Relaxed structures from a DFT study of Ti on Cd's site in Mg3CdTe4 (P-43m)

They can include metastable forms and reference structures, such as a clean host or a free molecule. Learned potentials proposed many of the starting structures, and made any amorphous part.

A periodic cell (5 Cd, 18 Mg, 24 Te and 1 Ti atoms, charge -3, net moment 3 μB), relaxed in DD-RSH-CAM with forces of up to 0.13 eV/Å left:
48
Lattice="6.4584 -6.4584 6.4584 6.4584 -6.4584 -6.4584 6.4584 12.9167 0" pbc="T T T"
Te 7.875 -5.04 -5.056
Te 11.197 -1.722 -4.851
Te 11.299 4.857 -4.561
Mg 9.554 -6.456 -3.366
Mg 6.468 -3.335 -3.377
Mg 9.617 0.023 -3.341
Mg 12.839 -3.271 -3.237
Mg 12.948 3.132 -3.241
Mg 9.601 6.527 -3.24
Te 8.119 -8.12 -1.66
Te 11.199 -4.905 -1.689
Te 4.809 -4.766 -1.654
Te 8.07 -1.687 -1.728
Te 11.247 1.536 -1.663
Te 4.859 1.687 -1.662
Te 8.022 4.821 -1.651
Te 11.232 -11.032 -1.581
Te 1.909 -1.664 -1.615
Te 14.353 -1.679 -1.613
Mg 16.777 -2.609 -0.468
Mg 9.657 -3.262 -0.053
Cd 6.456 -0.036 -0.067
Mg 9.657 3.197 -0.118
Cd 12.889 6.439 -0.125
Cd 12.985 -6.377 0.024
Mg 3.115 3.109 0.019
Cd 12.961 0.078 0.096
Mg 16.052 3.236 0.119
Cd 6.517 6.454 0.132
Mg 9.653 9.583 0.118
Te 11.245 4.795 1.434
Te 14.669 -4.697 1.494
Te 11.317 -8.044 1.612
Te 8.063 -4.84 1.617
Te 11.238 -1.684 1.595
Te 4.836 -1.622 1.619
Te 8.082 1.613 1.61
Te 14.394 1.781 1.797
Te 8.218 7.927 1.81
Mg 12.975 -3.257 3.127
Mg 9.739 -6.435 3.223
Mg 6.442 -3.206 3.24
Mg 9.692 -0.042 3.221
Mg 12.45 3.796 3.804
Mg 10.25 5.983 3.81
Te 8.096 -1.642 4.822
Te 11.284 1.439 4.862
Ti 12.514 6.03 5.997

A periodic cell (5 Cd, 18 Mg, 24 Te and 1 Ti atoms, charge -4, net moment 4 μB), relaxed in DD-RSH-CAM:
48
Lattice="6.4584 -6.4584 6.4584 6.4584 -6.4584 -6.4584 6.4584 12.9167 0" pbc="T T T"
Te 7.94 -5.014 -4.874
Te 11.159 -1.855 -4.769
Te 11.33 4.687 -4.541
Mg 6.429 -3.244 -3.369
Mg 9.654 0.039 -3.414
Mg 9.642 -6.447 -3.16
Mg 12.757 -3.41 -3.168
Mg 6.517 3.343 -3.191
Mg 9.684 6.478 -3.237
Mg 13.115 3.083 -3.149
Te 8.098 -1.631 -1.712
Te 14.38 -1.636 -1.719
Te 11.209 1.632 -1.662
Te 4.737 1.746 -1.698
Te 4.815 -4.769 -1.638
Te 8.284 -8.278 -1.507
Te 11.389 -5.093 -1.498
Te 7.913 5.067 -1.522
Mg 9.754 -3.318 -0.18
Mg 16.392 -2.865 -0.217
Cd 6.428 0.074 -0.171
Cd 12.97 6.375 -0.19
Mg 9.593 3.364 -0.14
Cd 12.821 0.004 -0.022
Ti 18.795 0.05 -0.012
Mg 2.988 3.22 0.043
Mg 9.622 9.702 0.021
Mg 16.553 2.74 0.302
Cd 6.129 6.904 0.461
Cd 13.655 -7.109 0.731
Te 8.122 -4.851 1.485
Te 4.771 -1.481 1.496
Te 8.028 1.712 1.505
Te 11.296 4.833 1.506
Te 14.667 -4.54 1.581
Te 11.238 -1.706 1.567
Te 14.422 1.599 1.687
Te 11.112 -8.046 1.768
Te 8.454 8.02 1.86
Mg 6.573 -3.039 2.877
Mg 9.675 0.071 3.022
Mg 12.856 3.335 3.227
Mg 9.522 -6.439 3.334
Mg 10.059 6.247 3.583
Te 5.026 -4.519 4.533
Te 8.167 -1.61 4.593
Te 11.166 1.707 4.622
Te 14.371 4.894 4.965

A periodic cell (6 Cd, 18 Mg and 24 Te atoms), relaxed in HSE06:
48
Lattice="6.4584 -6.4584 6.4584 6.4584 -6.4584 -6.4584 6.4584 12.9167 0" pbc="T T T"
Te 8.095 -4.843 -4.837
Te 11.295 -1.656 -4.83
Te 8.102 1.617 -4.827
Te 11.284 4.821 -4.815
Mg 9.694 -6.469 -3.239
Mg 6.468 -3.241 -3.247
Mg 9.701 -0.019 -3.24
Mg 12.917 3.224 -3.224
Mg 9.695 6.463 -3.223
Te 8.095 -8.092 -1.633
Te 4.834 -4.821 -1.631
Te 11.286 -4.838 -1.635
Te 8.105 -1.653 -1.647
Te 1.647 -1.635 -1.642
Te 14.556 -1.645 -1.63
Te 4.848 1.626 -1.639
Te 11.286 1.621 -1.633
Te 8.102 4.815 -1.634
Mg 9.692 -9.681 0.002
Cd 12.936 -6.468 -0.01
Mg 3.237 -3.227 0.001
Mg 9.689 -3.241 -0.003
Mg 16.156 -3.238 0.006
Cd 6.488 -0.007 -0.01
Cd 12.93 -0.002 0.001
Mg 3.242 3.204 -0.007
Mg 9.695 3.219 0.009
Cd 6.473 6.441 0.007
Cd 12.918 6.455 0.003
Te 11.292 -8.093 1.63
Te 8.096 -4.83 1.636
Te 4.842 -1.634 1.628
Te 11.292 -1.641 1.63
Te 8.105 1.619 1.639
Te 14.559 1.631 1.632
Te 11.287 4.824 1.644
Te 8.094 8.095 1.63
Mg 9.699 -6.455 3.226
Mg 6.464 -3.235 3.227
Mg 12.93 -3.234 3.217
Mg 9.706 -0.006 3.236
Mg 6.469 3.211 3.234
Mg 12.926 3.221 3.232
Mg 9.681 6.461 3.232
Te 4.824 -4.821 4.824
Te 8.113 -1.647 4.823
Te 11.299 1.624 4.835
Cd 12.91 6.443 6.446
